cubic Zr3Ni3As4 in I-43d, #220 by r2SCAN + SOC → magnitude of the valence-band spin splitting 34 meV, CB spin splitting 0.00 meV